Calculations on the etch step (*Ge)(*GeH)GeF2 + HF(g) + HF(g) → (*Ge)GeF3 + *GeH2 + HF(g) (HF breaking the Ge-Ge chain bond, with a second HF as the proton's relay; once the site has reacted with 1 HF) on Ge(110):H (1 H per top Ge) (lateral cell size: 1.36 nm²) with HSE06-D3(BJ)//r²SCAN+rVV10 (remark: its k-points omit Γ, so the gap may be too wide) yield a lowest unoccupied eigenvalue of the reacted slab, referenced to the vacuum level, with no gas-phase products present of -3.51 eV. With DD-r²SCAN, we obtain for Al on Hf's site next to Al on Hf's site in monoclinic HfO2 (P21/c) (net spin 0 μB at charge 0 and 1 μB at charge -1, in a metastable form at charge -1) (remark: a lower electronic state was found; one charge is never the lowest (negative U); the host also self-traps holes; from an extrapolated curve; such barriers missed their lab check, and real ones can be far lower) a hole capture barrier from Marcus theory (initial charge state -1) of 0.09 eV. With r²SCAN+rVV10, we obtain for a polar o-phase (Pca21) HfO₂ (111) layer between two grounded Pd (111) contacts (6-cation-layer monodomain film, abrupt interfaces, face-centered cubic palladium strained to match, cubic fluorite as the polarization reference) (remark: not checked against measurements) a lower principal misfit strain in the electrode fitted to the film (+ tensile, − compressive) of -2.6 % and a maximum in-plane principal strain applied to the electrode to match the film (positive for tension) of 0.0 %. With harmonic transition-state theory on rev-vdW-DF2, we obtain for the loss of one H atom from adsorbed (CH₃)₂NNH₂ to the Ru(0001) surface, leaving CH₃N(CH₂)NH₂* and H*, at a CH₂CHCHCH₂ precoverage of 2.0 per nm² (periodic surface cell of 1.02 square nanometres) (remark: this method missed its lab check on clean surfaces' barriers; may be too fast, as any rise to the separated fragments isn't counted) a log10 kf(200 °C) in s⁻¹ of 7.9, a log10 kf(300 °C) in s⁻¹ of 8.7 and a log10 kf(400 °C) in s⁻¹ of 9.3. With r2SCAN, we obtain for an O atom (bonded to 4 In; 3.31 Å from the defect) at an O vacancy holding one H (charge +1; as H on metal; the missing O was bonded to 3 In; nearest metals In at 1.9 Å, In at 2.0 Å, In at 2.1 Å, In at 3.6 Å and In at 3.7 Å) in amorphous oxide of In and Zn in the atomic ratio 5:1 (remark: not checked against measurements; a learned potential made the glass; without the cell's charged background, about 0.2 eV higher per unit of positive charge; with the core hole its sign may differ) an initial-state O 1s core-level shift (CLS) from the mean O binding energy in the defect-free film of 0.20 eV and an initial-state chemical shift of the O 1s XPS binding energy from the same atom's defect-free value of 0.23 eV. With HSE06, we obtain for silver at the silicon position (Ag_{Si}) in quartz (SiO₂) (P3₂21) (charge +1, spin 1, about C1 symmetry, nucleus: Si with 4 O at 1.59 to 1.70 Å, 1.7 Å from the atom with the most spin, mean of 2 alike) (remark: a lower, rearranged state exists; may be spin-contaminated) a Voronoi atomic spin population ρ of -0.008 electrons, a s contribution to the site's PAW-sphere spin magnetisation of -0.004 electrons and a l = 1 component of the spin population in the atom's PAW sphere of -0.009 electrons. With binary-encounter-Bethe (BEB) theory on Hartree-Fock orbitals with an ωB97M-V threshold, we obtain for gaseous Pt(CO)3(NMe3) (name: tricarbonyl(trimethylamine)platinum) (remark: not checked against measurements) a peak total electron-impact ionisation cross-section of 23.7 Å² and an incident electron energy at maximum ionization cross section of 85 eV. Calculations on a bilayer of GaSe-type Ga2SSe (S-Ga-Ga-Se from the bottom) on H-MoTe2 with its upper layer shifted 7/12 of the cell's long diagonal from AbA AbbA stacking (sites lettered from the bottom, anions in capitals, strained to a common lattice, AbA BccB is at 1/3) with r²SCAN+rVV10 (remark: not checked against measurements) yield an energy relative to AbA BccB stacking of 16.32 meV per unit cell, an interlayer spacing d (between the facing atomic planes) of 3.484 Å and an electrostatic potential step Δφ across the slab (vacuum above minus below) of 266.6 mV. With r²SCAN ΔSCF on r²SCAN+rVV10 geometries, we obtain for a C atom (bonded to 2 H, C and Zn, and to Ta of the surface; one of 2 alike) of intact adsorbed ZnEt2 on bare cubic TaN(100), distorted (coverage 0.65 per nm²) (remark: its lab check passed, but had no case like this; the thin slab distorts; the surface is metastable, as it has a lower form; the slab is probably too thin, so it may be 0.4 eV off) a C 1s core-level binding energy relative to EF (calibrated against one experimental peak) of 284.76 eV. Calculations on gaseous SeH(hmds) (name: (bis(trimethylsilyl)amido)hydridoselenium) with G0W0@ωB97X-D3(BJ)//ωB97X-D3(BJ) yield a binding energy of occupied level 1 counted down from the HOMO, degenerate levels counted once of 8.7 eV, a binding energy of occupied level 2 counted down from the HOMO, degenerate levels counted once of 9.1 eV, a binding energy of occupied level 3 counted down from the HOMO, degenerate levels counted once of 10.8 eV, a binding energy of occupied level 4 counted down from the HOMO, degenerate levels counted once of 11.3 eV, a binding energy of occupied level 5 counted down from the HOMO, degenerate levels counted once of 12.2 eV and a binding energy of occupied level 6 counted down from the HOMO, degenerate levels counted once of 12.4 eV. Calculations on the activated complex through which AlHF₂ and SiH₄ exchange ligands in the gas phase to form AlH₂F and SiH₃F (on the singlet surface) with ωB97X-D3(BJ) yield an imag. freq. (abs. value) of 314 cm⁻¹, a bond length d_Al–Si of the additional bond between the two reacting species of 2.76 Å, an Al-Si MBO (additional reactant–reactant bond) of 0.20 and an overall charge on the first reactant's atoms by Hirshfeld (stockholder) partitioning of -0.05 e. With r2SCAN, we obtain for interstitial chlorine (Clᵢ) in cubic Al2 Au1 (Fm-3m) (forcing a single Au atom off its regular site) (remark: not checked against measurements) a defect formation energy relative to the lowest-energy Cl site at the Au-rich limit where a native defect becomes spontaneous of 1.05 eV, a defect formation energy relative to the lowest-energy Cl site at the Al-rich limit where a native defect becomes spontaneous of 1.52 eV and a ΔEf relative to the most stable Cl site (midpoint chemical potentials) of 0.59 eV.